Calculated properties

amorphous-phase InGaZnO4, O atom (bonded to 2 In, 1 Ga and 1 Zn; to 3 In, 1 Ga and 1 Zn without the defect; 3.96 Å from the defect) at an O vacancy holding one H (charge -1; as H on metal; the missing O was bonded to 1 In, 1 Ga and 2 Zn; nearest metals Ga at 1.7 Å, Zn at 2.0 Å, Zn at 2.4 Å, In at 3.1 Å and Ga at 3.2 Å) by HSE06 on r²SCAN geometries (remark: such values missed their lab check; a learned potential made the glass; it may ionize in a larger cell; metals trap two of the electrons, and in HSE06 such forms are almost never as stable as charge +1) -> quadrupole coupling C_Q of ¹⁷O 1.85 MHz